Within transition-state theory on rev-vdW-DF2//r²SCAN+rVV10, the reaction Ru(EtCp)2 → C14H17Ru* + H* (by C-H scission, on the surface's metal atoms; Ru(EtCp)2 = bis(ethylcyclopentadienyl)ruthenium) at a full inhibitor layer of butylamine (bound by BuNH2 → C4H10N* + ½ H2; 5.6 per nm²) on clean (100)-oriented TiN surface (1.78 nm² cell, gas at 10 Pa) (remark: not checked against measurements; a higher saddle may lie on the way; from a constrained structure, not a true saddle; its electronic state is in doubt; other bonds change too; with estimated vibrations) is found to have an Ea(from adsorbed state, 250 °C) in the Arrhenius rate law of 2.78 eV and a log k (base 10, k in s⁻¹) for the surface reaction from the adsorbed state at 250 °C of -13.3.
Within transition-state theory on r²SCAN+rVV10, the reaction HfCl4 → HfCl3* + Cl* at a full inhibitor layer of benzotriazole (bound by benzotriazole → C6H4N3* + ½ H2; 4.7 per nm²), less one molecule per cell, on clean copper (111) surface (1.48 nm² cell, gas at 10 Pa) (remark: not checked against measurements; the inhibitors move aside, over an unknown barrier; with estimated vibrations) is found to have an Ea(from adsorbed state, 250 °C) in the Arrhenius rate law of 1.21 eV, a log10 of the prefactor of the reaction from the adsorbed state in s⁻¹ at 250 °C of 13.1, a log k (base 10, k in s⁻¹) for the surface reaction from the adsorbed state at 250 °C of 1.4, a log10 kr (reverse reaction, kr in s⁻¹) at 250 °C of 12.5 and a log10 of the forward turnover frequency in s⁻¹ at 250 °C, neglecting the reverse reaction of 1.4.
The reaction Mo(PhEt)2 → C16H19Mo* + H* (by C-H scission; Mo(PhEt)2 = bis(ethylbenzene)molybdenum) at a full inhibitor layer of butanethiol (bound by BuSH → C4H9* + S* + ½ H2; 2.7 per nm²) on clean tungsten (110) surface (1.48 nm² cell, gas at 10 Pa) was studied in transition-state theory on optB88-vdW//r²SCAN+rVV10 (remark: not checked against measurements; an unconfirmed saddle; the inhibitors move aside, over an unknown barrier; with estimated vibrations), where its Ea(from adsorbed state, 250 °C) in the Arrhenius rate law equals 0.98 eV, its log k (base 10, k in s⁻¹) for the surface reaction from the adsorbed state at 250 °C equals 2.2 and its log10 kr (reverse reaction, kr in s⁻¹) at 250 °C equals 5.2.
Within transition-state theory on optB88-vdW//r²SCAN+rVV10, the reaction OH* + aniline → NHPh* + H2O on amorphous SiO2 with 4.1 OH/nm² (1.45 nm² cell, gas at 10 Pa) (remark: r2SCAN+rVV10 missed its lab check on sticking probabilities; one patch of a glass that a learned potential made; the slab has a lower form) is found to have an Ea(from adsorbed state, 250 °C) in the Arrhenius rate law of 1.80 eV, a log k (base 10, k in s⁻¹) for the surface reaction from the adsorbed state at 250 °C of -5.5, a log10 kr (reverse reaction, kr in s⁻¹) at 250 °C of 11.0 and a log10 of the reactive sticking probability at 250 °C of -11.3.
The reaction OH* + EtOH → OEt* + H2O (EtOH = ethanol) on OH/NH-covered β-Si3N4(0001), with 6.0 OH nm⁻² and 6.0 NH nm⁻² (1.50 nm² cell, gas at 10 Pa) was studied in transition-state theory on HSE06-D3(BJ)//r²SCAN+rVV10 (remark: r2SCAN+rVV10 missed its lab check on sticking probabilities; the slab has a lower form), where its Ea(from adsorbed state, 250 °C) in the Arrhenius rate law equals 2.14 eV, its log k (base 10, k in s⁻¹) for the surface reaction from the adsorbed state at 250 °C equals -8.6, its log10 kr (reverse reaction, kr in s⁻¹) at 250 °C equals -6.3 and its log10 of the reactive sticking probability at 250 °C equals -19.2.
Within transition-state theory on optB88-vdW//r²SCAN+rVV10, the reaction O-H* + AlMe2(OiPr) → O-AlMe(OiPr)* + CH4 (AlMe2(OiPr) = isopropoxodimethylaluminium) at a full inhibitor layer of acetic acid (bound by AcOH + OH* → C2H3O2* + H2O; 5.4 per nm²), less one molecule per cell, on amorphous Al2O3 with 7.2 OH/nm² (1.11 nm² cell, gas at 10 Pa) (remark: not checked against measurements; one patch of a glass that a learned potential made; the reference layer relaxed to a lower form; the slab has a lower form; with estimated vibrations) is found to have an Ea(from adsorbed state, 250 °C) in the Arrhenius rate law of 1.52 eV, a log k (base 10, k in s⁻¹) for the surface reaction from the adsorbed state at 250 °C of -1.1, a log10 kr (reverse reaction, kr in s⁻¹) at 250 °C of 6.7 and a log10 of the reactive sticking probability at 250 °C of -6.7.
The reaction SiMe3(NMe2) → SiMe3* + NMe2* (SiMe3(NMe2) = (dimethylamino)trimethylsilane) on a-HfO2 surface covered with fluorine at 6.7 atoms/nm² (1.19 nm² cell, gas at 10 Pa) was studied in transition-state theory on ωB97M-V//r²SCAN+rVV10 (remark: r2SCAN+rVV10 missed its lab check on sticking probabilities; a lower path may exist; one patch of a glass that a learned potential made; the slab has a lower form; with estimated vibrations), where its Ea(from adsorbed state, 250 °C) in the Arrhenius rate law equals 1.52 eV, its log k (base 10, k in s⁻¹) for the surface reaction from the adsorbed state at 250 °C equals -2.2, its log10 kr (reverse reaction, kr in s⁻¹) at 250 °C equals 1.8 and its log10 of the forward turnover frequency in s⁻¹ at 250 °C, neglecting the reverse reaction equals -2.7.
Within transition-state theory on optB88-vdW//r²SCAN+rVV10, the reaction GaMe3 → C3H8Ga* + H* (by C-H scission; GaMe3 = trimethylgallium) on bare Mo(110) (1.12 nm² cell, gas at 10 Pa) (remark: r2SCAN+rVV10 missed its lab check on sticking probabilities; a lower, reacted state exists; with estimated vibrations) is found to have an Ea(from adsorbed state, 250 °C) in the Arrhenius rate law of 0.50 eV, a log k (base 10, k in s⁻¹) for the surface reaction from the adsorbed state at 250 °C of 9.2, a log10 kr (reverse reaction, kr in s⁻¹) at 250 °C of 4.3 and a log10 of the reactive sticking probability at 250 °C of 0.0.